Simulation summary

Calculations on SrCa2Cu6 (space group P6/mmm) with r²SCAN yield a mean Bader charge (Sr) of 1.33 e, a mean Bader charge (Ca) of 1.39 e and a mean Bader charge (Cu) of -0.68 e.
With r²SCAN, we obtain for Ag3AsO4 (space group P-43n) a mean Bader charge (Ag) of 0.66 e, a mean Bader charge (As) of 2.76 e and a mean Bader charge (O) of -1.18 e.
Calculations on KNaCrO4 (space group P3m1) with r²SCAN yield a mean Bader charge (K) of 0.88 e, a mean Bader charge (Na) of 0.90 e, a mean Bader charge (Cr) of 2.17 e and a mean Bader charge (O) of -0.99 e.
Calculations on MgNi6Sb (space group Pmm2) with r²SCAN yield a mean Bader charge (Mg) of 1.59 e, a mean Bader charge (Ni) of -0.31 e and a mean Bader charge (Sb) of 0.29 e.
With r²SCAN, we obtain for MgSnF4 (space group Cmc21) a mean Bader charge (Mg) of 1.80 e, a mean Bader charge (Sn) of 1.63 e and a mean Bader charge (F) of -0.86 e.
Calculations on ErAl3(BO3)4 (space group R32) with r²SCAN yield a mean Bader charge (Er) of 2.29 e, a mean Bader charge (Al) of 2.61 e, a mean Bader charge (B) of 2.43 e and a mean Bader charge (O) of -1.65 e.
With r²SCAN+U+rVV10, we obtain for LiIn2CrBr6 (space group P21/c) a mean Bader charge (Li) of 0.91 e, a mean Bader charge (In) of 0.77 e, a mean Bader charge (Cr) of 1.51 e and a mean Bader charge (Br) of -0.66 e.
Calculations on FeP4O11 (space group P-1) with r²SCAN+U yield a mean Bader charge (Fe) of 1.61 e, a mean Bader charge (P) of 3.88 e and a mean Bader charge (O) of -1.56 e.
With r²SCAN+rVV10, we obtain for NH4La(C2O4)(SO4)·H2O (space group P21/c) a mean Bader charge (N) of -1.16 e, a mean Bader charge (H) of 0.55 e, a mean Bader charge (La) of 2.34 e, a mean Bader charge (C) of 1.76 e, a mean Bader charge (S) of 4.09 e and a mean Bader charge (O) of -1.34 e.
With r²SCAN, we obtain for ScCo2AlC (space group Cmcm) a mean Bader charge (Sc) of 1.72 e, a mean Bader charge (Co) of -1.08 e, a mean Bader charge (Al) of 1.71 e and a mean Bader charge (C) of -1.27 e.
With r²SCAN, we obtain for Y2RuIn (space group P4/mmm) a mean Bader charge (Y) of 1.51 e, a mean Bader charge (Ru) of -1.92 e and a mean Bader charge (In) of -1.09 e.
With r²SCAN+U, we obtain for LiNi2P3O10 (space group P21/m) a mean Bader charge (Li) of 0.92 e, a mean Bader charge (Ni) of 1.45 e, a mean Bader charge (P) of 3.88 e and a mean Bader charge (O) of -1.55 e.
With r²SCAN+rVV10, we obtain for CaIn3Bi2 (space group C2/c) a mean Bader charge (Ca) of 1.34 e, a mean Bader charge (In) of -0.02 e and a mean Bader charge (Bi) of -0.65 e.
With r²SCAN+rVV10, we obtain for Sr3Th2PuAs6 (space group C2/m) a mean Bader charge (Sr) of 1.43 e, a mean Bader charge (Th) of 2.02 e, a mean Bader charge (Pu) of 1.64 e and a mean Bader charge (As) of -1.66 e.
Calculations on Ca3Pt3CuAs4 (space group Pmmm) with r²SCAN yield a mean Bader charge (Ca) of 1.46 e, a mean Bader charge (Pt) of -0.90 e, a mean Bader charge (Cu) of 0.24 e and a mean Bader charge (As) of -0.48 e.
Calculations on V2RhPd8 (space group C2/m) with r²SCAN yield a mean Bader charge (V) of 1.23 e, a mean Bader charge (Rh) of 0.03 e and a mean Bader charge (Pd) of -0.31 e.
Calculations on AgAu8Ga6 (space group R-3) with r²SCAN yield a mean Bader charge (Ag) of 0.13 e, a mean Bader charge (Au) of -0.56 e and a mean Bader charge (Ga) of 0.73 e.
With r²SCAN, we obtain for NaGaSi3O8 (space group P-1) a mean Bader charge (Na) of 0.91 e, a mean Bader charge (Ga) of 2.01 e, a mean Bader charge (Si) of 3.35 e and a mean Bader charge (O) of -1.62 e.
Calculations on ScHfRu2 (space group P4/mmm) with r²SCAN yield a mean Bader charge (Sc) of 1.52 e, a mean Bader charge (Hf) of 1.49 e and a mean Bader charge (Ru) of -1.51 e.
Calculations on C7H8O2S (space group P-1) with r²SCAN+rVV10 yield a mean Bader charge (C) of 0.22 e, a mean Bader charge (H) of 0.07 e, a mean Bader charge (O) of -1.19 e and a mean Bader charge (S) of 0.28 e.
Calculations on AsP2 (space group C2/m) with r²SCAN+rVV10 yield a mean Bader charge (As) of 0.10 e and a mean Bader charge (P) of -0.05 e.
Calculations on Ra2ScIrO6 (space group Fm-3m) with r²SCAN yield a mean Bader charge (Ra) of 1.62 e, a mean Bader charge (Sc) of 2.07 e, a mean Bader charge (Ir) of 1.98 e and a mean Bader charge (O) of -1.22 e.
With r²SCAN, we obtain for ScAuIn (space group P-62c) a mean Bader charge (Sc) of 1.61 e, a mean Bader charge (Au) of -1.65 e and a mean Bader charge (In) of 0.04 e.
With r²SCAN, we obtain for Sc3FePd12 (space group P4/mmm) a mean Bader charge (Sc) of 1.66 e, a mean Bader charge (Fe) of 0.84 e and a mean Bader charge (Pd) of -0.49 e.
Calculations on Mg2Cu2Ga (space group Immm) with r²SCAN yield a mean Bader charge (Mg) of 1.55 e, a mean Bader charge (Cu) of -1.21 e and a mean Bader charge (Ga) of -0.68 e.
With r²SCAN, we obtain for Ba7H12At2 (space group P-6) a mean Bader charge (Ba) of 1.44 e, a mean Bader charge (H) of -0.72 e and a mean Bader charge (At) of -0.71 e.
With r²SCAN, we obtain for Nb6VSn (space group Cmmm) a mean Bader charge (Nb) of 0.12 e, a mean Bader charge (V) of 0.22 e and a mean Bader charge (Sn) of -0.96 e.
Calculations on Ba2Cm(BO3)2Cl (space group P21/m) with r²SCAN yield a mean Bader charge (Ba) of 1.63 e, a mean Bader charge (Cm) of 2.20 e, a mean Bader charge (B) of 2.40 e, a mean Bader charge (O) of -1.57 e and a mean Bader charge (Cl) of -0.83 e.
Calculations on Ca11Mn2N10 (space group Cm) with r²SCAN yield a mean Bader charge (Ca) of 1.43 e, a mean Bader charge (Mn) of 0.95 e and a mean Bader charge (N) of -1.76 e.
With r²SCAN+rVV10, we obtain for Rb6ZnS4 (space group P63mc) a mean Bader charge (Rb) of 0.77 e, a mean Bader charge (Zn) of 0.87 e and a mean Bader charge (S) of -1.38 e.
Calculations on Sc4TiO4Se4 (space group C2/m) with r²SCAN yield a mean Bader charge (Sc) of 1.99 e, a mean Bader charge (Ti) of 1.93 e, a mean Bader charge (O) of -1.33 e and a mean Bader charge (Se) of -1.14 e.
With r²SCAN, we obtain for GaAl2As3 (space group Cc) a mean Bader charge (Ga) of 0.78 e, a mean Bader charge (Al) of 2.08 e and a mean Bader charge (As) of -1.65 e.